{"compound": "Cd3Zn2S5", "space_group": "R3m, rhombohedral", "system": "-2% uniaxial strain along [11-20]", "method": "PET-OMat-S (machine-learned potential)", "elastic strain energy [meV per atom]": 1.804, "uniaxial stress (tension positive) [GPa]": -1.221}
{"compound": "rhombohedral germanium monotelluride", "system": "+1.5% biaxial strain in the (0001) plane", "method": "PET-OMat-S (machine-learned potential)", "elastic strain energy [meV per atom]": 2.572, "average in-plane stress (tensile positive) [GPa]": 1.002}
{"compound": "Ba2ZrTiO6", "space_group": "P4/mmm, tetragonal", "system": "-0.5% uniaxial strain along [001]", "method": "rigid-ion Morse (force field)", "elastic strain energy [meV per atom]": 0.275, "uniaxial stress (tension positive) [GPa]": -1.281}
{"compound": "In2Ga2AlN5", "space_group": "C2221", "system": "-1% uniaxial strain along [010]", "method": "GFN1-xTB (tight binding)", "elastic strain energy [meV per atom]": 0.326, "uniaxial stress (tension positive) [GPa]": -0.737}
{"compound": "Cd4S3Se", "space_group": "Pmm2", "system": "+0.8% biaxial strain in the (001) plane", "method": "DFT-PBEsol", "elastic strain energy [meV per atom]": 0.394, "average in-plane stress (tensile positive) [GPa]": 0.377}
{"compound": "Sn2GeSeTe2", "space_group": "P-3m1, trigonal", "system": "+3.6% shear strain between [0001] and [1-100]", "method": "PET-OMat-S (machine-learned potential)", "elastic strain energy [meV per atom]": 5.044, "shear stress σ_s [GPa]": 1.548}
{"compound": "Ti3Nb2N5", "space_group": "Immm", "system": "+1% biaxial strain in the (001) plane", "method": "DFT-PBEsol", "remark": "doubtful", "elastic strain energy [meV per atom]": 3.333}
{"compound": "cadmium metastannate", "space_group": "R32, rhombohedral", "system": "+1.5% biaxial strain in the (0001) plane", "method": "MACE-MPA-0 (machine-learned potential)", "elastic strain energy [meV per atom]": 5.043, "average in-plane stress (tensile positive) [GPa]": 4.012}